Calculated properties

| crystal | symmetry | system | functional | remark | result |
|---|---|---|---|---|---|
| L21 VFe$_{2}$Al | - | under biaxial strain of +0.5% in the (001) plane | PET-OMat-S (machine-learned potential) | - | energy relative to the unstrained cell 0.770 meV/atom; mean in-plane stress, positive in tension 2.149 GPa |
| SrRuFeO$_{6}$ | No. 163 | under biaxial strain of -1.5% in the (0001) plane | hybrid DFT (HSE06) | doubtful: two programs disagree under PBEsol | energy relative to the unstrained cell 4.993 meV/atom |
| 2H-Ge | - | under +1.5% shear between [0001] and [1$\bar{1}$00] | N12 | - | energy relative to the unstrained cell 0.588 meV/atom; shear stress 0.577 GPa |
| NbTiMoS$_{6}$ | No. 156 | +2% equibiaxial strain in (0001), other strain components zero | r2SCAN+D3(BJ) | - | energy relative to the unstrained cell 11.59 meV/atom; mean in-plane stress, positive in tension 4.801 GPa |
| Ba$_{3}$SrTaNbO$_{9}$ | No. 156 | +3% equibiaxial strain in (0001), other strain components zero | DFT (r2SCAN) | - | energy relative to the unstrained cell 21.65 meV/atom; mean in-plane stress, positive in tension 7.250 GPa |
| GaB$_{3}$N$_{2}$P$_{2}$ | - | 2D sheet, uniaxially strained in-plane by -2%, normal to a shortest lattice vector | hybrid DFT (HSE06) | - | energy relative to the unstrained cell 5.160 meV/atom; uniaxial stress, positive in tension -4.159 N/m |
| SrGaTaO5 | C2/c | +0.75% uniaxial strain along [010] | PET-OMat-S (machine-learned potential) | - | energy relative to the unstrained cell 0.472 meV/atom; uniaxial stress, positive in tension 1.439 GPa |
| CdHgSSe | No. 46 | under biaxial strain of +2% in the (001) plane | DFT (PBEsol) | - | energy relative to the unstrained cell 2.485 meV/atom; mean in-plane stress, positive in tension 0.765 GPa |
| SrTlO$_{6}$I | No. 149 | -1% uniaxial strain parallel to [1$\bar{1}$00] | DFT (r2SCAN) | - | energy relative to the unstrained cell 0.539 meV/atom; uniaxial stress, positive in tension -1.018 GPa |
| spinel ZnTi$_{2}$O$_{4}$ | - | under biaxial strain of +1% in the (111) plane | PET-MAD-S 1.6 (machine-learned potential) | - | energy relative to the unstrained cell 1.421 meV/atom; mean in-plane stress, positive in tension 2.190 GPa |
| Ag12CuIn3 | P4/mmm | +1.2% uniaxial strain along [110] | DFT (PBEsol) | doubtful | energy relative to the unstrained cell 0.810 meV/atom |
| CsIn3 | I-4m2 | -1.5% uniaxial strain along [001] | DFT (PBEsol) | - | energy relative to the unstrained cell 1.618 meV/atom; uniaxial stress, positive in tension -0.840 GPa |
| Ti$_{4}$Mo$_{3}$ | No. 8 | under biaxial strain of +2% in the (010) plane | PET-MAD-S 1.6 (machine-learned potential) | - | energy relative to the unstrained cell 9.495 meV/atom; mean in-plane stress, positive in tension 4.638 GPa |
| A15 W | - | -1% uniaxial strain parallel to [110] | MS1 | - | energy relative to the unstrained cell 1.804 meV/atom; uniaxial stress, positive in tension -3.434 GPa |
| rhombohedral Sb$_{2}$Te$_{3}$ | - | under +2.4% shear between [11$\bar{2}$0] and [1$\bar{1}$00] | rev-vdW-DF2 | - | energy relative to the unstrained cell 1.598 meV/atom; shear stress 0.655 GPa |
| scheelite-type BaWO4 | I41/a | -3.6% uniaxial strain along [001] | DFT (r2SCAN) | - | energy relative to the unstrained cell 4.564 meV/atom; uniaxial stress, positive in tension -2.224 GPa |
| CoIn$_{2}$ | No. 70 | -1.5% uniaxial strain parallel to [001] | DFT (r2SCAN) | - | energy relative to the unstrained cell 2.002 meV/atom; uniaxial stress, positive in tension -2.334 GPa |
| HfSiO$_{4}$ | No. 141 | +0.5% uniaxial strain parallel to [001] | DFT (r2SCAN) | - | energy relative to the unstrained cell 0.291 meV/atom; uniaxial stress, positive in tension 2.011 GPa |
| WO$_{3}$ | No. 113 | -0.8% uniaxial strain parallel to [001] | DFT (PBEsol) | - | energy relative to the unstrained cell 0.448 meV/atom; uniaxial stress, positive in tension -1.041 GPa |
| Nb$_{7}$Ni | No. 166 | +1% uniaxial strain parallel to [11$\bar{2}$0] | PET-OMat-S (machine-learned potential) | - | energy relative to the unstrained cell 0.438 meV/atom; uniaxial stress, positive in tension 0.809 GPa |
| La$_{3}$Rh$_{4}$Ge$_{4}$ | No. 71 | under biaxial strain of +3% in the (001) plane | PET-OMAD-S (machine-learned potential) | - | energy relative to the unstrained cell 12.49 meV/atom; mean in-plane stress, positive in tension 3.215 GPa |
| AlGaTe$_{2}$ | No. 8 | +3% equibiaxial strain in (001), other strain components zero | rVV10 | - | energy relative to the unstrained cell 13.58 meV/atom; mean in-plane stress, positive in tension 2.118 GPa |
| α-CuInSe$_{2}$ | - | under +1.8% shear between [001] and [100] | DFT (r2SCAN) | - | energy relative to the unstrained cell 0.815 meV/atom; shear stress 0.595 GPa |
| CsLaSn2O6 | P4/mmm | -1% uniaxial strain along [001] | DFT (r2SCAN) | - | energy relative to the unstrained cell 1.367 meV/atom; uniaxial stress, positive in tension -2.808 GPa |
| In$_{2}$Al$_{4}$PSb$_{5}$ | No. 8 | under biaxial strain of -3.6% in the (001) plane | DFT (r2SCAN) | doubtful: two programs disagree under PBEsol | energy relative to the unstrained cell 30.75 meV/atom |
| Ti$_{4}$WCu$_{3}$ | No. 123 | under biaxial strain of -1.5% in the (100) plane | EAM (force field) | - | energy relative to the unstrained cell 2.581 meV/atom; mean in-plane stress, positive in tension -1.788 GPa |
| WCr$_{2}$PtC | No. 123 | +1% equibiaxial strain in (001), other strain components zero | SevenNet-l3i5 (machine-learned potential) | - | energy relative to the unstrained cell 4.283 meV/atom; mean in-plane stress, positive in tension 5.371 GPa |
| B20 CoGe | P213 | -2.4% biaxial strain in the (001) plane | DFT (r2SCAN) | - | energy relative to the unstrained cell 13.37 meV/atom; mean in-plane stress, positive in tension -7.655 GPa |
| Nb2TaMo6 | C2/m | -3% uniaxial strain along [100] | PET-OMat-S (machine-learned potential) | - | energy relative to the unstrained cell 9.934 meV/atom; uniaxial stress, positive in tension -6.745 GPa |
| In$_{4}$AlAs$_{5}$ | No. 8 | under biaxial strain of -1.5% in the (100) plane | MACE-MPA-0 (machine-learned potential) | - | energy relative to the unstrained cell 3.763 meV/atom; mean in-plane stress, positive in tension -1.431 GPa |
| BiS | No. 164 | under +2.4% shear between [1$\bar{1}$00] and [0001] | r2SCAN+D3(BJ) | - | energy relative to the unstrained cell 0.967 meV/atom; shear stress 0.477 GPa |
| ZnSiO$_{3}$ | No. 72 | uniaxial [001] strain of +2%, laterally clamped | MS1 | - | energy relative to the unstrained cell 5.417 meV/atom; uniaxial stress, positive in tension 6.171 GPa |